Simulation summary

compound & symmetry & functional & result \\
\hline
Tl3InNb4O8F8 & P1 & r2SCAN+rVV10 & ρ$_{calc}$ 6.20 g/cm3; energy relative to competing phases 14 meV per atom; cohesive energy of the solid 5.50 eV atom⁻¹ \\
MgZr$_4$C$_4$O & No. 87 & DFT (r2SCAN) & ρ$_{calc}$ 5.91 g/cm3; cohesive energy of the solid 6.97 eV atom⁻¹; DOS(E$_F$) 0.187 per eV per atom \\
SiB$_2$S$_3$ & No. 148 & DFT (r2SCAN) & ρ$_{calc}$ 2.07 g/cm3; energy relative to competing phases 39 meV per atom; cohesive energy of the solid 4.86 eV atom⁻¹; DOS(E$_F$) 0.18 per eV per atom \\
ZnGaAl$_2$ & No. 123 & r2SCAN+rVV10 & ρ$_{calc}$ 5.00 g/cm3; energy relative to competing phases 73 meV per atom; cohesive energy of the solid 2.98 eV atom⁻¹; DOS(E$_F$) 0.32 per eV per atom \\
KCoMn$_2$O$_6$ & No. 12 & r2SCAN+U & ρ$_{calc}$ 3.77 g/cm3; energy relative to competing phases -44 meV per atom \\
Pt2ThSe4 & P4/mnc & DFT (r2SCAN) & ρ$_{calc}$ 9.34 g/cm3; energy relative to competing phases 131 meV per atom; cohesive energy of the solid 4.88 eV atom⁻¹ \\
W$_6$Fe$_6$C & No. 227 & DFT (r2SCAN) & ρ$_{calc}$ 14.40 g/cm3; energy relative to competing phases 76 meV per atom; cohesive energy of the solid 6.37 eV atom⁻¹; DOS(E$_F$) 0.59 per eV per atom \\
NiNb$_4$Te$_4$ & No. 55 & r2SCAN+rVV10 & ρ$_{calc}$ 6.71 g/cm3; energy relative to competing phases 11 meV per atom; cohesive energy of the solid 5.15 eV atom⁻¹; DOS(E$_F$) 0.62 per eV per atom \\
TlSbSe$_2$ & No. 227 & r2SCAN+rVV10 & ρ$_{calc}$ 7.21 g/cm3; energy relative to competing phases 21 meV per atom; cohesive energy of the solid 3.01 eV atom⁻¹; DOS(E$_F$) 0.02 per eV per atom \\
Na$_2$MgCrO$_4$ & No. 7 & r2SCAN+U & ρ$_{calc}$ 2.88 g/cm3; energy relative to competing phases 82 meV per atom \\
LiMgAl$_6$ & No. 225 & DFT (PBEsol) & ρ$_{calc}$ 2.39 g/cm3; energy relative to competing phases 11 meV per atom; DOS(E$_F$) 0.38 per eV per atom \\
Ge2SeS & R3m & rev-vdW-DF2 & ρ$_{calc}$ 4.88 g/cm3; energy relative to competing phases 22 meV per atom \\